DFT results

Compound, Space group, Method, Result
Ni2Al9, P21/c, DFT-r2SCAN, "electrons per atom (filled shells, Ni 3d) 8.9; band centre from the Fermi level (filled shells, Ni 3d) -3.17 eV; electrons per atom (filled shells, Al 3p) 2.1; band centre from the Fermi level (filled shells, Al 3p) -4.48 eV"
AlGa8Ag2, C2/m, DFT-r2SCAN, "electrons per atom (filled shells, Al 3p) 2.3; band centre from the Fermi level (filled shells, Al 3p) -4.30 eV"
Pd3La2GeSi4, P-4m2, DFT-r2SCAN, "electrons per atom (filled shells, Ge 4s) 1.4; band centre from the Fermi level (filled shells, Ge 4s) -8.87 eV; electrons per atom (filled shells, Ge 4p) 2.6; band centre from the Fermi level (filled shells, Ge 4p) -4.49 eV; electrons per atom (filled shells, Si 3p) 2.7; band centre from the Fermi level (filled shells, Si 3p) -3.50 eV"
Sn3Ga13, Amm2, DFT-r2SCAN, "electrons per atom (filled shells, Ga 4s) 1.2; band centre from the Fermi level (filled shells, Ga 4s) -5.59 eV; electrons per atom (filled shells, Ga 4p) 1.9; band centre from the Fermi level (filled shells, Ga 4p) -4.11 eV; electrons per atom (filled shells, Sn 5s) 1.4; band centre from the Fermi level (filled shells, Sn 5s) -6.52 eV"
Co2LaSrSi2, P4mm, DFT-r2SCAN, "electrons per atom (filled shells, Si 3p) 3.1; band centre from the Fermi level (filled shells, Si 3p) -3.06 eV"
Ga3FeY3Ge2, P-62m, DFT-r2SCAN, "electrons per atom (filled shells, Y 4d) 2.1; band centre from the Fermi level (filled shells, Y 4d) -2.56 eV; electrons per atom (filled shells, Fe 3d) 6.8; band centre from the Fermi level (filled shells, Fe 3d) -1.91 eV; electrons per atom (filled shells, Ga 4s) 1.1; band centre from the Fermi level (filled shells, Ga 4s) -6.64 eV"
Ba2IrPdZn6, Fm-3m, DFT-r2SCAN, "electrons per atom (filled shells, Zn 3d) 10; band centre from the Fermi level (filled shells, Zn 3d) -7.12 eV"
Al4Co5Cr, P4/mmm, DFT-r2SCAN, "electrons per atom (filled shells, Cr 3d) 5.1; band centre from the Fermi level (filled shells, Cr 3d) -2.07 eV; electrons per atom (filled shells, Co 3d) 8.0; band centre from the Fermi level (filled shells, Co 3d) -2.00 eV; electrons per atom (filled shells, Al 3p) 2.4; band centre from the Fermi level (filled shells, Al 3p) -4.29 eV"
C12H22Cl2MgN10O6, P-1, r2SCAN+rVV10, "electrons per atom (filled shells, C 2p) 2.7; band centre from the valence band top (filled shells, C 2p) -5.35 eV; electrons per atom (filled shells, O 2p) 5.1; band centre from the valence band top (filled shells, O 2p) -3.72 eV; electrons per atom (filled shells, N 2p) 3.4; band centre from the valence band top (filled shells, N 2p) -4.28 eV"
barium orthotellurate, Fm-3m, DFT-r2SCAN, "electrons per atom (filled shells, O 2p) 5.2; band centre from the valence band top (filled shells, O 2p) -1.66 eV"
Ru2ZrY, P4/mmm, DFT-r2SCAN, "electrons per atom (filled shells, Y 4d) 2.1; band centre from the Fermi level (filled shells, Y 4d) -2.14 eV; electrons per atom (filled shells, Zr 4d) 2.8; band centre from the Fermi level (filled shells, Zr 4d) -2.19 eV; electrons per atom (filled shells, Ru 4d) 7.4; band centre from the Fermi level (filled shells, Ru 4d) -1.88 eV"
Ba2Sr3Al5Sn, P-6m2, DFT-r2SCAN, "electrons per atom (filled shells, Sn 5p) 4.2; band centre from the Fermi level (filled shells, Sn 5p) -1.04 eV"
SnRhBa, P4/nmm, DFT-r2SCAN, "electrons per atom (filled shells, Sn 5p) 3.2; band centre from the Fermi level (filled shells, Sn 5p) -2.62 eV"
AlIrRuCr, F-43m, DFT-r2SCAN, "electrons per atom (filled shells, Al 3p) 2.3; band centre from the valence band top (filled shells, Al 3p) -4.13 eV"
PbWO4-III, P21/c, DFT-r2SCAN, "electrons per atom (filled shells, O 2p) 4.8; band centre from the valence band top (filled shells, O 2p) -2.61 eV"
Sn5InTe6, C2/m, r2SCAN+rVV10, "electrons per atom (filled shells, In 5s) 1.6; band centre from the Fermi level (filled shells, In 5s) -4.37 eV; electrons per atom (filled shells, In 5p) 1.5; electrons per atom (filled shells, Sn 5s) 1.9; band centre from the Fermi level (filled shells, Sn 5s) -6.35 eV; electrons per atom (filled shells, Sn 5p) 2.0"
Cm(BF4)3, P63/m, DFT-r2SCAN, "electrons per atom (filled shells, F 2p) 5.5; band centre from the valence band top (filled shells, F 2p) -3.15 eV"
CdPd2P2O8, Fddd, DFT-r2SCAN, "electrons per atom (filled shells, Cd 4d) 10; band centre from the valence band top (filled shells, Cd 4d) -7.71 eV; electrons per atom (filled shells, Pd 4d) 8.6; band centre from the valence band top (filled shells, Pd 4d) -1.93 eV; electrons per atom (filled shells, P 3p) 1.1; band centre from the valence band top (filled shells, P 3p) -6.89 eV"
Ga3IrRh2Zr3, P-62m, DFT-r2SCAN, "electrons per atom (filled shells, Zr 4d) 2.9; band centre from the Fermi level (filled shells, Zr 4d) -2.54 eV; electrons per atom (filled shells, Rh 4d) 8.3; band centre from the Fermi level (filled shells, Rh 4d) -3.01 eV; electrons per atom (filled shells, Ir 5d) 8.0; band centre from the Fermi level (filled shells, Ir 5d) -3.00 eV"
CrBaKS4, P21/m, r2SCAN+rVV10, "electrons per atom (filled shells, K 3p) 6.0; band centre from the Fermi level (filled shells, K 3p) -13.61 eV; electrons per atom (filled shells, Ba 5p) 6.0; band centre from the Fermi level (filled shells, Ba 5p) -12.59 eV; electrons per atom (filled shells, Cr 3d) 4.9; band centre from the Fermi level (filled shells, Cr 3d) -3.23 eV"
Re3Te8Cl3, P21212, r2SCAN+rVV10, "electrons per atom (filled shells, Re 5d) 6.0; band centre from the valence band top (filled shells, Re 5d) -2.85 eV; electrons per atom (filled shells, Te 5s) 1.9; band centre from the valence band top (filled shells, Te 5s) -11.10 eV; electrons per atom (filled shells, Te 5p) 3.9; band centre from the valence band top (filled shells, Te 5p) -2.99 eV"
Zr2TiNiPd3As4, Pm, DFT-r2SCAN, "electrons per atom (filled shells, Pd 4d) 9.2; band centre from the Fermi level (filled shells, Pd 4d) -3.70 eV; electrons per atom (filled shells, As 4s) 1.6; band centre from the Fermi level (filled shells, As 4s) -12.03 eV; electrons per atom (filled shells, As 4p) 3.8; band centre from the Fermi level (filled shells, As 4p) -4.13 eV"
Pt2SbS6, C2/m, r2SCAN+rVV10, "electrons per atom (filled shells, Pt 5d) 8.2; band centre from the Fermi level (filled shells, Pt 5d) -5.19 eV; electrons per atom (filled shells, Sb 5s) 1.7; band centre from the Fermi level (filled shells, Sb 5s) -9.78 eV; electrons per atom (filled shells, Sb 5p) 2.4; electrons per atom (filled shells, S 3p) 4.4"
MgGa14Sn, Amm2, DFT-r2SCAN, "electrons per atom (filled shells, Ga 4s) 1.2; band centre from the Fermi level (filled shells, Ga 4s) -5.69 eV; electrons per atom (filled shells, Ga 4p) 1.9; band centre from the Fermi level (filled shells, Ga 4p) -4.00 eV; electrons per atom (filled shells, Sn 5s) 1.3; band centre from the Fermi level (filled shells, Sn 5s) -6.94 eV"
La5KC2Cl10, P21/c, r2SCAN+rVV10, "electrons per atom (filled shells, Cl 3p) 5.5; band centre from the valence band top (filled shells, Cl 3p) -4.43 eV"
Pt2FeAl, P4/mmm, DFT-r2SCAN, "electrons per atom (filled shells, Pt 5d) 9.0; band centre from the Fermi level (filled shells, Pt 5d) -4.33 eV; electrons per atom (filled shells, Fe 3d) 6.5; band centre from the Fermi level (filled shells, Fe 3d) -3.40 eV; electrons per atom (filled shells, Al 3p) 2.3; band centre from the Fermi level (filled shells, Al 3p) -5.37 eV"
LaPd2ZnAl, P4/nmm, DFT-r2SCAN, "electrons per atom (filled shells, La 5d) 2.2; band centre from the Fermi level (filled shells, La 5d) -2.43 eV; electrons per atom (filled shells, La 4f) 0.2; band centre from the Fermi level (filled shells, La 4f) -1.98 eV; electrons per atom (filled shells, Pd 4d) 9.4; band centre from the Fermi level (filled shells, Pd 4d) -3.52 eV"
La6Pd2Sn, Immm, DFT-r2SCAN, "electrons per atom (filled shells, La 5d) 2.1; band centre from the Fermi level (filled shells, La 5d) -1.48 eV; electrons per atom (filled shells, La 4f) 0.1; band centre from the Fermi level (filled shells, La 4f) -1.51 eV; electrons per atom (filled shells, Pd 4d) 9.2; band centre from the Fermi level (filled shells, Pd 4d) -3.58 eV"
BiCdSe2Br, Pnma, r2SCAN+rVV10, "electrons per atom (filled shells, Bi 6s) 1.9; band centre from the valence band top (filled shells, Bi 6s) -10.04 eV; electrons per atom (filled shells, Bi 6p) 2.3; electrons per atom (filled shells, Cd 4d) 10; band centre from the valence band top (filled shells, Cd 4d) -7.86 eV; electrons per atom (filled shells, Se 4p) 4.7"
Ga2S3, P21/c, DFT-r2SCAN, "electrons per atom (filled shells, Ga 4s) 1.0; band centre from the valence band top (filled shells, Ga 4s) -7.23 eV; electrons per atom (filled shells, Ga 4p) 1.6; electrons per atom (filled shells, S 3p) 4.6; band centre from the valence band top (filled shells, S 3p) -2.41 eV"
Pd2LiK3O6, C2/m, DFT-r2SCAN, "electrons per atom (filled shells, K 3p) 5.9; band centre from the valence band top (filled shells, K 3p) -12.97 eV; electrons per atom (filled shells, Pd 4d) 7.9; band centre from the valence band top (filled shells, Pd 4d) -3.47 eV; electrons per atom (filled shells, O 2p) 5.0; band centre from the valence band top (filled shells, O 2p) -2.40 eV"
KSbBrF3, P-1, DFT-r2SCAN, "electrons per atom (filled shells, Br 4p) 5.6; band centre from the valence band top (filled shells, Br 4p) -0.91 eV; electrons per atom (filled shells, F 2p) 5.6; band centre from the valence band top (filled shells, F 2p) -4.11 eV"